* orthorhombic Ta$_{2}$O$_{5}$ (space group Cmmm): TM theoretical widest band gap in the vicinity of the Fermi level 2.246 eV, theoretical energy separation between the highest filled and lowest empty states 2.246 eV [measured: Ta2O5 (phase not stated): band gap = 4.0 eV (approximate)]
* MgCd2ZnO4 (space group C2/m), In substituting for Cd, 1 in 8: r2SCAN+D3(BJ)-ATM theoretical widest band gap in the vicinity of the Fermi level 1.067 eV, theoretical energy separation between the highest filled and lowest empty states 0.000 eV